Calculated properties

crystal, symmetry, system, theory, remark, result
prereaction complex for gas-phase formation of SiCl(OH)3 and CH4 from SiCl(CH3)(OH)2 and H2O by protonolysis, -, singlet, PW6B95-D3(BJ)//ωB97X-D3(BJ), not checked against measurements, ΔH_298 with respect to the isolated reactants -25.2 kJ/mol
reaction Zr(CH3)Cp2* → Zr(CH3)(Cp)* + (Cp)* on Al-terminated D023-ZrAl3(110), -, -, harmonic transition-state theory on optB88-vdW//rev-vdW-DF2, "the same calculation in rev-vdW-DF2 missed its lab check on barriers; the barrier may be far too high, as the path may not begin at the reactant's lowest pose", log10(k_f/s⁻¹) at 200 °C 4.5; log10(k_f/s⁻¹) at 300 °C 6.0; log10(k_f/s⁻¹) at 400 °C 7.1; log10 of the backward rate constant in site⁻¹ s⁻¹ at 300 °C and unit coverages 2.6
the reaction WO2Cl2(g) + 3/2 N2H4(g) → W(s) + 3/2 N2(g) + 2 HCl(g) + 2 H2O(g), -, -, RPBE//rev-vdW-DF2, "this method missed its lab check, putting depositions too far uphill", "ΔE_elec of reaction 0.39 eV; reaction free energy ΔG(T = 200 °C, p_i = 1 bar for each gas) -1.89 eV; reaction free energy ΔG(T = 300 °C, p_i = 1 bar for each gas) -2.30 eV; reaction free energy ΔG(T = 400 °C, p_i = 1 bar for each gas) -2.70 eV"
3C-SiC, -, "vanadium at the Si position, 3C polytype, charge -1, spin 1, about Td symmetry, nucleus: Si with 4 C at 1.85 to 1.90 Å, 3.09 Å from the atom with the most spin, mean of 12 alike", DD-PBE0 on HSE06 geometries, -, N↑ − N↓ in the atom's Voronoi cell 0.010 electrons
a-In-Ga-O (cation ratio In:Ga = 1:2), -, "12 O atoms (those within 4 Å of the defect) at an O vacancy (charge +2; the missing O was bonded to 2 Ga; nearest metals Ga at 1.9 Å, Ga at 2.7 Å, Ga at 2.8 Å, In at 2.8 Å and Ga at 3.1 Å)", r²SCAN, "not checked against measurements; a learned potential made the glass; without the cell's charged background, about 0.2 eV higher per unit of positive charge", mean initial-state chemical shift in O 1s binding energy with respect to the same sites in the defect-free host -0.01 eV
non-crystalline GeSe, -, "reaction Ge-Ge + H2O → Ge-OH + H-Ge of one molecule with one Ge-Ge bond, at one 2.5 Å bond picked as typical, with the attacked Ge bonded to 2 Se and 2 Ge, and the leaving Ge to 2 Se and 2 Ge at angles of 92°, 99° and 144° to the bond", r2SCAN+rVV10, "barely checked against measurements; a learned potential made the glass; probably about 0.2 eV too low, to judge by coupled cluster on molecules", E_TS (vs. free gas + empty glass) 1.57 eV; E_TS − E(lowest state of the molecule beside the bond) 2.11 eV
a-In-Zn-O (cation ratio In:Zn = 1:5), -, "Zn atom (bonded to 4 O at 1.96 to 2.06 Å) (the lower in coupling of 2 such), defect-free, quenched sample 4", r2SCAN with semicore states, such values missed their lab check; a learned potential made the glass, ⁶⁷Zn quadrupole coupling constant (C_Q) 35.5 MHz
InP, F-43m, "ordered substitutional alloy with N occupying 1/8 of the P sites, neutral In8P7N cell of symmetry F-43m, in tension along [111], other stresses relaxed", r²SCAN, "past the peak, where the crystal may have given way", dilatation at 10.3% applied strain in tension 7.5 %
third transition state in the aqueous cleavage of the Si-N bond of Si(OH)3-NHSi(OH)3 (a cluster model of silicon nitride) by HF2⁻ with NH4⁺, -, "3 further explicit waters, etchant at 1 mol/L, its parts already together, associative path; at this point: Si-N breaks", B3LYP-D4/C-PCM, -, interatomic distance r(Si-N) for the bond to the departing group 2.401 Å; magnitude of the imaginary wavenumber 157 cm^-1
an O dangling bond (backed by one Si) near the interface of amorphous SiO2 on monolayer MoS2, -, 2.4 Å into the amorphous SiO2 from interface 2, HISS, one site in one model; shallow levels aren't counted, energetically favored charge state with E_F at the top of the valence band of monolayer MoS2 0.00 e; ground-state defect charge q with ε_F at the monolayer MoS2 conduction-band minimum -1 e
"H-adsorbed Mo(100) (θ = 5.1 H/nm², initially adsorbate-free surface)", -, 0.79 nm² cell, r2SCAN+rVV10, "a rebuilt layer, which a real surface needn't reach; r2SCAN+rVV10's magnetism here may be an artefact; this method missed its lab check on level shifts", WF 4.53 eV; work function shift with respect to the unmodified surface 0.38 eV
gas-phase conversion of Pt(CH3)(OH)(CO)2 to Pt(OH)2(CO)2 via protonolysis by H2O with release of CH4, -, -, transition-state theory with Eckart tunneling on ωB97M-V//ωB97X-D3(BJ), this method missed its lab check on rates, log10 of the reaction efficiency k/k_coll at 100 °C in the high-pressure limit -33.4; log10 of the reaction efficiency k/k_coll at 200 °C in the high-pressure limit -27.5; log10 of the reaction efficiency k/k_coll at 300 °C in the high-pressure limit -23.5; log10 of the reaction efficiency k/k_coll at 400 °C in the high-pressure limit -20.6
the reaction Hf(CH3O)(MeCp)* → Hf(CH3O)* + (MeCp)* on Si-terminated HfSi(210) (axes b < c < a), -, -, optB88-vdW//rev-vdW-DF2, the same calculation in rev-vdW-DF2 missed its lab check; DFT didn't follow the whole path, activation energy from the adsorbed reactant 2.02 eV
amorphous Ga-Zn oxide (Ga:Zn = 5:1), -, "O atom (bonded to 3 Ga at 1.89 to 1.96 Å) (the higher in coupling of 2 such), defect-free, quenched sample 4", LAK on r2SCAN geometries, such values missed their lab check; a learned potential made the glass, ¹⁷O quadrupolar coupling constant C_Q 5.15 MHz
HBr on chlorine-treated α-Al2O3(0001) with 5.1/nm² terminal Cl and 5.1/nm² bridging OH, -, "coverage 0.73 per nm², intact", rev-vdW-DF2//r2SCAN+rVV10, not checked against measurements, binding energy to the surface (negative if bound) -0.12 eV
"dried amorphous SiO2, with strained, exposed Si and 1.4 free OH per nm²", -, "reaction O-H* + InMe3 → O-InMe2* + CH4 (first ligand exchange), 1.45 nm² cell", transition-state theory on HSE06-D3(BJ)//r2SCAN+rVV10 with a CCSD(T) cluster correction, r2SCAN+rVV10 missed its lab check on barriers; one patch of a glass that a learned potential made, lg(r/s⁻¹) per vacant site for reaction from the gas phase at 100 °C and 1 Torr 4.3; lg(r/s⁻¹) per vacant site for reaction from the gas phase at 200 °C and 1 Torr 3.4; lg(r/s⁻¹) per vacant site for reaction from the gas phase at 300 °C and 1 Torr 2.9; lg(r/s⁻¹) per vacant site for reaction from the gas phase at 400 °C and 1 Torr 2.6
an O vacancy with added 2 H near the interface of Al2O3 on GaN(0001), -, "4.8 Å into the amorphous Al2O3 from interface 1, the Ga face, (0001), of GaN against Al2O3", r²SCAN, one site in one model; a lower state of another sort isn't counted; a lower structure may be missing; not checked against measurements, "E_b relative to 2 free H atoms (positive if bound), at fixed charge q = +2 6.00 eV; binding energy of 2 H atoms with respect to free atoms, positive for bound, Fermi level at the middle of the GaN band gap 6.00 eV"
Ag, Fm-3m, "substitutional P on the Ag site at the 1/2⟨110⟩ edge dislocation, Burgers vector 1/2⟨110⟩, line along ⟨112⟩, glide plane (111), one defect per 9.9 Å of line", GGA-PBEsol, -, "d_NN(P) at the dislocation core 2.65 Å; Löwdin charge on P at the dislocation core -0.88 e; distance r from the core center, most stable site 5.5 Å; excess Voronoi volume of its most stable site in the clean dislocation core -2.0 %"
GaN, -, "nearest-neighbor Mg_Ga–Al_Ga pair, charge 0, spin 1/2, about C1 symmetry, nucleus: N with 3 Ga at 1.90 to 1.91 Å and 1 Mg at 2.04 Å, 3.34 Å from the atom with the most spin", HSE, may not be the lowest state of this charge; not fully relaxed; the cell is far too small for this state, ¹⁴N isotropic hyperfine coupling constant 0.66 MHz; axial part b of the ¹⁴N hyperfine interaction (A∥ = a_iso + 2b) 1.69 MHz; C_Q(¹⁴N) -1.89 MHz; asymmetry parameter η 0.14; N↑ − N↓ in the atom's Voronoi cell 0.031 electrons; s-orbital spin population in the atom's PAW sphere 0.001 electrons
Si, -, "nearest-neighbor Cr_i–Au_Si pair, charge 0, spin 3/2, about C3v symmetry, nucleus: Cr with 9 Si at 2.51 to 2.75 Å and 1 Au at 2.61 Å, part of the defect and with the most spin", r2SCAN on HSE06 geometries, not checked against measurements; may be spin-contaminated; sensitive to the k-mesh, eQV_zz/h at the ⁵³Cr nucleus 7.41 MHz
a-In-Ga-O (cation ratio In:Ga = 2:1), -, "Ga atom (neighbours O at 1.89, 1.89, 1.94, 2.04 and 2.04 Å; nearest metal Ga at 3.08 Å; 3.77 Å from the defect) at interstitial H (charge +1; as a hydroxyl; nearest metals In at 2.6 Å, In at 2.8 Å, In at 2.8 Å, Ga at 3.3 Å and In at 3.6 Å)", r2SCAN ΔSCF, "not checked against measurements; a learned potential made the glass; without the cell's charged background, about 0.2 eV higher per unit of positive charge", Ga 2p core-level shift (CLS) from the mean Ga binding energy in the pristine film 0.10 eV
the transition state of the gas-phase protolysis InF3 + CH3C(O)OH → In(CH3C(O)O)F2 + HF, -, singlet path, ωB97X-D3(BJ), -, d(H–F) of the forming bond 0.97 Å; Mayer bond order of the forming H-F bond 0.84
gas-phase reaction Sc(OMe)3 + H2O → Sc(OH)(OMe)2 + MeOH, -, -, ωB97M-V//PBE0-D3(BJ), not checked against measurements; the saddle lies below the separated products; the reactants first form a complex; the barrier from the reactants' complex may be much higher, single-step activation free energy from separated reactants at 298 K and 1 bar -23 kJ/mol; single-step activation free energy from separated reactants at 500 K and 1 bar 7 kJ/mol; single-step activation free energy from separated reactants at 700 K and 1 bar 37 kJ/mol
amorphous oxide with a metal composition of In:Ga:Zn = 1:1:2, -, "Zn atom (bonded to 4 O; 3.77 Å from the defect) at an O vacancy with one H 3.7 Å away (charge -1; as H on metal; the missing O was bonded to 2 Ga and 1 Zn; the metals nearest to the vacant site are Zn at 1.4 Å, In at 1.9 Å, Zn at 2.3 Å, Ga at 3.0 Å and Zn at 3.3 Å)", HSE06 on r2SCAN geometries, "such values missed their lab check; a learned potential made the glass; metals trap two of the electrons, and in HSE06 such forms are almost never as stable as charge +1", ⁶⁷Zn quadrupole coupling constant (C_Q) 25.0 MHz